Within r2SCAN on r2SCAN+rVV10 geometries, a C atom (in C5H16NSi, which has no bond to the surface; bonded to 3 H and N; one of 2 alike) of reacted SiMe3(NMe2) (turned into C5H16NSi (with H from the slab, with no bond to the surface)) on hydroxylated anatase TiO2(001), with 4.7 terminal OH per nm² (coverage 0.78 per nm²) (remark: the real surface's full reconstruction is left out; other products may be lower) is found to have a C Bader charge (ground state) of 0.27 e, a Q_Bader of C (final state, incl. core-hole charge) of -0.80 e and a change in adsorbate Bader electron population from the ground state to the core-hole state (overestimates electron transfer) of 0.07.